DFT results

When Va_O in monoclinic zirconium oxide (charge +1, spin 1/2, on the O site with 3 Zr at a mean 2.09 Å, about C1 symmetry, nucleus: Zr with 6 O at 2.04 to 2.26 Å, with the most spin) is calculated with PBEsol on HSE06 geometries (remark: not checked against measurements), the ⁹¹Zr quadrupole coupling constant CQ is -53.4 MHz.